Computed values

SnPbO2 [Cmc21]; rev-vdW-DF2 (remark: doubtful); electron effective mass 0.29 m0